Computed values

bare Rh(111) slab, surface Rh atom (bonded to 2 H and 9 Rh; 0.1 Å above the adsorbate-free surface's top heavy atom; one of 2 alike) beside reacted Si2H6 (split into H2Si2 (on Rh) and 4 × H (on Rh)), surface coverage 1.01 nm⁻² | RPBE ΔSCF on r2SCAN+rVV10 geometries (remark: its lab check passed, but had no case like this; other products may be lower) | rhodium 3d5/2 electron binding energy below the Fermi level after calibration against a single experimental peak: 306.84 eV | Rh 3d5/2 binding energy shift relative to the substrate peak: -0.38 eV